Computed values

We ran r2SCAN+rVV10 on Ta5 cluster adsorbed on monolayer MoS2 (lowest form found, unreacted with the surface) (remark: this method missed its lab check; a much lower form may have been missed; rests on an intact structure that is metastable against reacting with the surface) and found that its energy to split into adsorbed clusters of 3 and 2 atoms is 4.47 eV.